AM05 gives Pt₇Nb₆ (space group R3̄m, #166) a DOS near EF (about ±0.4 eV) of 0.855 states/eV per atom.